Calculated properties

We ran rev-vdW-DF2 on HCl adsorbed on the Ru/Si-terminated (110) facet of RuSi with CsCl-type structure at an P precoverage of 6.2 per nm² (0.97 nm² cell) and found that its Cl-H bond length within the adsorbate is 1.31 Å. We ran rev-vdW-DF2 on HCl adsorbed on Si-terminated tetragonal WSi2(112) precovered with 14.5 O per nm² (1.24 nm² cell) (remark: the surface itself rearranges; an adsorbed state may be short-lived; only a state on top of the layer, and a chemisorbed one may have been missed; the layer has a lower arrangement that the search missed; may include a further rebuilding of the surface) and found that its Cl-H bond length within the adsorbate is 1.30 Å.